DFT results

Within DFT-HSE06, a single H trapped at an O vacancy in amorphous In–Zn–O with an In:Zn cation ratio of 5:1 (mean over 6 sites with 3 In around the site, Fermi level at the conduction band minimum, against ½O2 and ½H2) (remark: a learned potential made the glass; not checked against measurements; some of its traps are shallow in r2SCAN, and may ionise in a larger cell) is found to have an energy required to form the defect in charge state -1 of 4.77 eV. Within LAK on r2SCAN geometries, a Zn atom (bonded to 4 O at 1.93 to 2.05 Å) in InGaZnO4 (amorphous) (pristine, quenched model 7) (remark: such values missed their lab check; a learned potential made the glass) is found to have a ⁶⁷Zn NQCC (C_Q) of 29.0 MHz. An O atom (bonded to 2 In and 1 Zn; to 3 In and 1 Zn without the defect; 2.82 Å from the defect) at an O vacancy holding one H (charge +1; as H on metal; the missing O was bonded to 3 In and 1 Zn; nearest metals Zn at 1.8 Å, In at 2.1 Å, In at 2.5 Å, In at 2.6 Å and Zn at 3.6 Å) in amorphous In-Ga-Zn oxide (In:Ga:Zn = 3:1:2) was studied in HSE06 on r2SCAN geometries (remark: such values missed their lab check; a learned potential made the glass), where its ¹⁷O NMR quadrupolar coupling parameter C_Q equals 5.13 MHz. Within B3LYP-D4/C-PCM, the second transition state for Hf–O bond cleavage in Hf(OH)3-OHf(OH)3 (HfO2 cluster model) by HBr in aqueous solution (3 further explicit waters, etchant at 1 mol/L, its parts already together, a path on which the metal first binds the new group; at this point: Hf-O breaks) is found to have a Hf-O bond distance (bond to the leaving group) of 3.193 Å and an abs(ν_imag) of 84 cm⁻¹. Within transition-state theory with Eckart tunneling on r2SCAN-D4//ωB97X-D3(BJ), the gas-phase abstraction Ru(PhEt)(chd) + H → Ru(cyclo[C(CH2CH2)CHCHCHCHCH])(chd) + H2 (PhEt: ethylbenzene, chd: 1,3-cyclohexadiene) (remark: not checked against measurements) is found to have a log10 of the high-pressure-limit rate constant (cm³ molecule⁻¹ s⁻¹) at 100 °C of -12.2, a log10 of the high-pressure-limit rate constant (cm³ molecule⁻¹ s⁻¹) at 200 °C of -11.9, a log10 of the high-pressure-limit rate constant (cm³ molecule⁻¹ s⁻¹) at 300 °C of -11.7 and a log10 of the high-pressure-limit rate constant (cm³ molecule⁻¹ s⁻¹) at 400 °C of -11.5. the dissociative attachment process e + NH2OH → H⁻ + HONH in the gas phase (parent molecule: hydroxylamine) was studied in ωB97M-V//ωB97X-D3(BJ) (remark: not checked against measurements), where its reaction threshold energy from thermochemistry at 0 K equals 2.79 eV. Within LAK ΔSCF on r2SCAN geometries, an In atom (with a share of the trapped electrons; neighbours O at 2.17, 2.19, 2.22 and 2.28 Å; nearest metal In at 2.80 Å; 1.95 Å from the defect) at an O vacancy (charge 0; the missing O was bonded to 3 In; nearest metals In at 1.7 Å, In at 2.0 Å, In at 2.6 Å, Zn at 3.3 Å and In at 3.6 Å) in a-InGaZnO (In:Ga:Zn = 3:1:1) (remark: not checked against measurements; a learned potential made the glass) is found to have a XPS chemical shift ΔEb of the In 3d level relative to its mean in the defect-free film of -0.34 eV. Within DFT-r2SCAN, an O atom (bonded to 1 In, 1 Ga and 1 Zn at 1.82 to 2.11 Å) in a-InGaZnO (In:Ga:Zn = 4:2:3) (pristine, quenched model 6) (remark: such values missed their lab check; a learned potential made the glass) is found to have a ¹⁷O NMR quadrupolar coupling parameter C_Q of 4.42 MHz and an EFG tensor asymmetry of 0.77.